Compound, Space group, System, Method, Remark, Result
trigonal intermetallic Zr6FeBi2, "P31m, trigonal", "V_{Zr}^0 (14-fold site), supercell of 27 atoms", LDA, -, electronic density of states near the Fermi level (within about 0.4 eV) 0.973 states/eV per atom
intermetallic InGaBi2, -, "thin film exposing the (110) face, film thickness ~13 Å, plane indexed on the ordered lattice, Sb replacing the outermost Bi atoms", HSE06, -, work function Φ 4.2 eV
yttrium gold copper silicide YAuCuSi2, -, "thin film exposing the (100) face, ~10 Å thick, outermost Au replaced by Pd", vdW-DF3-opt2, -, electronic density of states near the Fermi level (within about 0.2 eV) 0.370 states/eV per atom
hexagonal Ti4SnPN2, "P-6m2, hexagonal", "Zr_{Ti} (site 2 of 2), substitution level 1/16", PET-OMAD-S (machine-learned potential), -, ΔE_sub 0.1 eV
triclinic Pb5SnSSe5, "P1, triclinic", "Bi_{Pb} (site 4 of 5), substitution level 1/15", HSE06, -, calculated max. energy gap near E_F 0.453 eV; calculated highest occupied to lowest unoccupied eigenvalue gap 0.000 eV
tetragonal CaPtSiGe2, "I4mm, tetragonal", "Cd_{Ca}, substitution level 1/5", HSE06, -, electronic density of states near the Fermi level (within about 0.4 eV) 0.262 states/eV per atom
rhombohedral hafnium zirconium tin sulfide HfZrSnS6, "R3, rhombohedral", "2D sheet, 2 layers thick", rVV10, -, energy of cleavage 0.4 J m-2
orthorhombic intermetallic Ca2Ni4Al3Ga, "C222, orthorhombic", -, r2SCAN-L, doubtful: it includes the strain energy of another functional's geometry, ΔH_mix relative to CaNi2Ga2 (I4/mmm) and CaNi2Al2 (I4/mmm) 1.190 meV atom⁻¹
rhombohedral Zr2TiS3Se3, "R3, rhombohedral", -, rev-vdW-DF2, -, formation energy -1.4 eV atom⁻¹
monoclinic Pb4SnGeBr12, "C2/m, monoclinic", -, rVV10, -, reciprocal of the direction-averaged inverse hole effective mass 1.837 m0; Hill shear modulus 8.03 GPa; isotropic Young's modulus in the Voigt–Reuss–Hill (VRH) scheme 21.11 GPa; max. Γ phonon freq. (computed cell) 161.9 cm^-1; Hill-averaged Poisson ratio 0.314
GaAl3N2P2, Cm, "(010) surface, 3.5 Å film", r2SCAN, -, average distance from each atom to its closest neighbor 1.907 angstrom; vertical distance between the film's topmost and bottommost nuclei 2.752 angstrom; minimum distance between any two atoms 1.767 angstrom
monoclinic intermetallic FeCo4Ni8(100) slab, "C2/m, monoclinic", 7.8 Å thick film, PBEsol, -, electronic density of states near the Fermi level (within about 0.2 eV) 1.278 states/eV per atom; spin polarization near E_F -71.28 %; maximum local spin moment 2.661 Bohr magnetons
monoclinic calcium palladium germanide CaPdGe(010) slab, "P21/c, monoclinic", 5.7 Å thick film, LDA, doubtful: it includes the strain energy of another functional's geometry, surface energy γ 1.3 J m-2
monoclinic lanthanum cobalt germanide La2CoGe2, "C2/m, monoclinic", "V_{La}^0 (8-fold site), 30-atom simulation cell, with respect to the elemental phases", HSE06, doubtful: it includes the strain energy of another functional's geometry, E_f 3.6 eV
HfTi9Ge6, P312, "Al substituting for Ge, 1 in 12", PET-OMAD-S (machine-learned potential), -, ΔE_sub 1.3 eV
D022 NbPd3, "I4/mmm, tetragonal", "Pb_{Nb}, substitution level 1/9", r2SCAN, -, a 3.923 angstrom; lattice parameter c 8.028 angstrom; average distance from the dopant site to its 12 nearest neighbors 2.862 angstrom; change in cell volume per atom 1.133 %
Pt3TeSSe4, P3m1, "Bi substituting for Te, 1 in 4", HSE06+D3(BJ), -, electronic density of states near the Fermi level (within about 0.4 eV) 0.134 states/eV per atom
tetragonal Sn5SSe4(100) slab, "I4/mmm, tetragonal", 8.4 Å thick film, LDA, doubtful: it includes the strain energy of another functional's geometry, surface energy γ 0.4 J m-2
UHg2, P6/mmm, "(11-20) surface, 5.1 Å film", LDA, -, work function Φ 4.3 eV
SrLaNiO4, Cmcm, "Ti substituting for La, 1 in 4", r2SCAN+rVV10, -, electronic density of states near the Fermi level (within about 0.4 eV) 0.057 states/eV per atom; spin polarization near E_F 80.97 %; net spin magnetization integrated over the cell 5 Bohr magnetons; maximum local spin moment 1.452 Bohr magnetons
tetragonal intermetallic HfZrNb2Sn2, "I4mm, tetragonal", -, PBEsol, -, lowest optical phonon frequency at Γ (imaginary shown as negative) 76.06 cm^-1
monoclinic Ge5Se3S3, "Cm, monoclinic", -, HSE06, -, electronic density of states near the Fermi level (within about 0.4 eV) 0.312 states/eV per atom
tetragonal intermetallic CoAg3Zn4(110) slab, "P4/mmm, tetragonal", 6.0 Å thick film, HSE06, -, calculated band-gap energy 0.0 eV
δ-FeAl3Si2, "Pbcn, orthorhombic", "Ge_{Si}, substitution level 1/8", r2SCAN, -, ΔE_sub 0.2 eV
triclinic TlGeF2Br, "P-1, triclinic", "V_{Tl}^0, supercell of 30 atoms", rVV10, doubtful: this method may have relaxed the cell to another structure than the given one, calculated max. energy gap near E_F 2.535 eV; calculated highest occupied to lowest unoccupied eigenvalue gap 0.000 eV
hexagonal nickel carbide Ni3C(11-20) slab, "P6322, hexagonal", 11.3 Å thick film, r2SCAN+rVV10, doubtful: it includes the strain energy of another functional's geometry, surface energy γ 2.8 J m-2
trigonal CV2, "P-3m1, trigonal", "Cl_{C}, substitution level 1/9", r2SCAN, -, a 2.919 angstrom; lattice parameter c 4.512 angstrom; average distance from the dopant site to its 6 nearest neighbors 2.189 angstrom; change in cell volume per atom 3.180 %
orthorhombic intermetallic Zr2Rh2InGa, "Amm2, orthorhombic", -, r2SCAN, -, electronic density of states near the Fermi level (within about 0.4 eV) 0.670 states/eV per atom; ΔH_mix relative to ZrRhGa (P-6m2) and ZrRhIn (P-6m2) 24.13 meV atom⁻¹
monoclinic yttrium niobium oxide YNb2O6, "C2/m, monoclinic", -, PBEsol, -, incompressibility 134 GPa
alpha-V2O5, Pmmn, "P substituting for O (2-fold site), 10% P", HSE06, -, net spin magnetization integrated over the cell 1 Bohr magnetons; maximum local spin moment 0.472 Bohr magnetons
hexagonal Y2TeSe(11-20) slab, "P63/mmc, hexagonal", 8.2 Å thick film, PBEsol, -, electronic density of states near the Fermi level (within about 0.2 eV) 0.746 states/eV per atom
Mg2La3In, P4/mmm, "(110) surface, 5.5 Å film", PBEsol, -, work function Φ 3.6 eV